Simulation summary

- NiCo5Al2 [I4/mmm, no. 139], on the lattice of Fe2Co5Ni: r²SCAN density of states within about 0.2 eV of the Fermi energy 0.492 states/eV per atom, near-EF spin polarization -61.72 %, largest single-site spin moment (m_max) 1.551 μ_B, atomic orbital magnetic moment (most magnetic element) 0.060 μ_B
- RuSc6Se2 [P-62m, no. 189]: OFR2 density of states within about 0.2 eV of the Fermi energy 0.961 states/eV per atom
- Ta5WCo4 [P4/mmm], on the lattice of Ta5WMo4: GAM density of states within about 0.2 eV of the Fermi energy 0.639 states/eV per atom, near-EF spin polarization 41.35 %, largest single-site spin moment (m_max) 1.788 μ_B
- Nb3B4 [Immm, no. 71], +2% biaxial strain in the (100) plane: LDA density of states within about 0.2 eV of the Fermi energy 0.300 states/eV per atom, strain energy 15.47 meV atom⁻¹, average of the two in-plane principal stresses (tension taken as positive) 11.66 GPa
- Cu7Nb [Fm-3m, no. 225]: AM05 density of states within about 0.2 eV of the Fermi energy 0.700 states/eV per atom, near-EF spin polarization 22.12 %, largest single-site spin moment (m_max) 0.969 μ_B
- In2CuAg2 [C2/m, no. 12]: GGA-PBEsol density of states within about 0.2 eV of the Fermi energy 0.301 states/eV per atom
- W5Ta4Hf [P4/mmm, no. 123], +3.6% shear strain between [100] and [001]: r²SCAN density of states within about 0.2 eV of the Fermi energy 0.879 states/eV per atom, strain energy 4.972 meV atom⁻¹, shear stress 2.579 GPa
- Ni2PdPtFe4 [Cmmm, no. 65], at 10 GPa: HSE03 density of states within about 0.2 eV of the Fermi energy 0.440 states/eV per atom, near-EF spin polarization -55.81 %, largest single-site spin moment (m_max) 3.246 μ_B
- MoCsSeO6 [P312, no. 149]: SOGGA density of states within about 0.2 eV of the Fermi energy 0.188 states/eV per atom
- FeZrSi [P4/nmm, no. 129], on the lattice of LuFeSi: WC density of states within about 0.2 eV of the Fermi energy 0.434 states/eV per atom
- ordered In0.5Al0.5Te [R-3m, no. 166]: TM density of states within about 0.2 eV of the Fermi energy 0.245 states/eV per atom, Fermi velocity averaged over the Fermi surface 6.799 10⁵ m/s
- CoNiW2P4 [P-3m1], at 4.5 GPa: v2-sregTM density of states within about 0.2 eV of the Fermi energy 0.311 states/eV per atom
- Zn2InSb2 [I4/mmm], +1.2% biaxial strain in the (110) plane: LDA (VWN) density of states within about 0.2 eV of the Fermi energy 0.323 states/eV per atom
- NiTa7 [I4/mmm, no. 139], on the lattice of V7Ni: BEEF-vdW density of states within about 0.2 eV of the Fermi energy 0.588 states/eV per atom
- CuAg2AsTe4 [I-4, no. 82], on the lattice of Ag2CuPTe4: EV93 density of states within about 0.2 eV of the Fermi energy 0.191 states/eV per atom
- AlGa6Mg [P4/mmm, no. 123]: GGA-PBEsol density of states within about 0.2 eV of the Fermi energy 0.352 states/eV per atom
- Al2Co3 [P4/mmm, no. 123], +1.5% biaxial strain in the (001) plane, other dimensions held: OFR2 density of states within about 0.2 eV of the Fermi energy 0.645 states/eV per atom, near-EF spin polarization -22.12 %, largest single-site spin moment (m_max) 1.916 μ_B
- V2Zr [P6/mmm, no. 191]: GGA-PBEsol density of states within about 0.2 eV of the Fermi energy 1.656 states/eV per atom
- ordered PbS0.5Se0.25Te0.25 [I-42m, no. 121], on the lattice of Hg4S2SeTe: r²SCAN density of states within about 0.2 eV of the Fermi energy 0.221 states/eV per atom
- GeSe [P6_3/mmc, no. 194], +2.4% biaxial strain in the (10-10) plane, other dimensions held: GGA-PBEsol density of states within about 0.2 eV of the Fermi energy 0.232 states/eV per atom, Fermi velocity averaged over the Fermi surface 4.730 10⁵ m/s, strain energy 10.49 meV atom⁻¹, average of the two in-plane principal stresses (tension taken as positive) 3.339 GPa
- Pt3Ti2 [Cmcm, no. 63]: GGA-PBEsol density of states within about 0.2 eV of the Fermi energy 0.646 states/eV per atom
- PtRu3Zr2Si2Ge [Amm2, no. 38]: GGA-PBEsol (remark: doubtful: the average over energy may be far from the value at the Fermi level itself, and can even change the other way) density of states within about 0.2 eV of the Fermi energy 0.598 states/eV per atom
- Bi2SnBa [Cmcm, no. 63], +3% biaxial strain in the (100) plane: LDA density of states within about 0.2 eV of the Fermi energy 0.491 states/eV per atom
- AlAg2MgBa [I-4m2, no. 119]: WC density of states within about 0.2 eV of the Fermi energy 0.564 states/eV per atom